r²SCAN run on InGa3N3As in Cm, C substituting for N (next to 3 Ga and 1 In), 1 out of 12 finished: DOS within ~0.4 eV of EF = 0.093 states/eV per atom